DFT results

compound & symmetry & theory & remark & result \\
\hline
YIrIn₂ & #63 & r2SCAN & - & calculated band gap 0.00 eV \\
La8Au2C & C2/m & r2SCAN & - & nearest neighbours (La–C) 2.60 Å; nearest neighbours (La–Au) 3.08 Å \\
LaZr₂Co₉ & #166 & r2SCAN & - & calculated band gap 0.00 eV \\
HfRhPtZn & #119 & r2SCAN & metallic, and in good metals electrons carry most of the heat & electronic thermal conductivity by Wiedemann Franz at 300 K 83 W/(m K); bulk over shear modulus 2.56; longitudinal sound speed 4.60 km/s; transverse sound speed 2.33 km/s; mean sound speed 2.61 km/s; Debye temperature 312 K; minimum lattice thermal conductivity 0.83 W/(m K) \\
Ta₃Al₃C & #227 & r2SCAN & - & colour CIELAB (L*) 76; colour CIELAB (a*) 1; colour CIELAB (b*) 2; colour CIELAB (C*) 3 \\
Th₂H₂SeS₂ & #166 & r2SCAN+rVV10 & - & nearest neighbours (Th–H) 2.33 Å; nearest neighbours (Th–S) 2.77 Å; nearest neighbours (H–Se) 3.01 Å \\
Fe3Ni3Rh2 & Pmmm & r2SCAN & - & permittivity at 633 nm (ε1) -4.5; permittivity at 633 nm (ε2) 33 \\
YScS₃ & #62 & r2SCAN & - & hole mass (along a) 0.40 m_e; hole mass (along c) 0.78 m_e; hole mass (along b) 0.84 m_e \\
BiRhS & P213 & r2SCAN & - & electrons per atom (filled shells, S 3p) 4.5; band centre from the valence band top (filled shells, S 3p) -3.97 eV \\
Ni(NH₃)₂C₂O₄ & #15 & r2SCAN+U+rVV10 & - & mean Bader charge (Ni) 1.32 e; mean Bader charge (C) 1.73 e; mean Bader charge (O) -1.25 e; mean Bader charge (N) -1.18 e; mean Bader charge (H) 0.43 e \\
Hf₃TaFe₈ & #160 & r2SCAN & - & sizes of spin moments (with spin-orbit coupling, Hf) 0.51 μB; sizes of spin moments (with spin-orbit coupling, Ta) 0.69 μB; sizes of spin moments (with spin-orbit coupling, Fe) 2.42 μB; net spin moment (with spin-orbit coupling) 14.79 μB per formula unit \\
La₂AgSe & #63 & r2SCAN+rVV10 & - & states at the Fermi level 0.67 per eV per atom \\
Zr₅Zn₃ & #65 & r2SCAN & - & interband ε2 (3 eV) 14; interband ε2 (5 eV) 6.8 \\
Sr₃CdBr₈ & #21 & r2SCAN+rVV10 & - & electron mass (along c) 0.55 m_e; electron mass (along a) 0.72 m_e; electron mass (along b) 0.91 m_e \\
C₈H₁₈Cd₂Cl₄N₂O₆ & #14 & r2SCAN+rVV10 shifted to the HSE06 gap & - & onset of direct absorption at 1 per μm 6.13 eV; calculated onset above band gap 0.38 eV; onset of direct absorption at 10 per μm 6.68 eV; direct absorption at 589 nm 0.00 per μm; efficiency of an ideal solar cell 0.5 μm thick by direct absorption 0.0 % \\
YFePdSi₂ & #119 & r2SCAN & - & nearest neighbours (Fe–Si) 2.39 Å; nearest neighbours (Pd–Si) 2.39 Å; nearest neighbours (Y–Si) 3.13 Å \\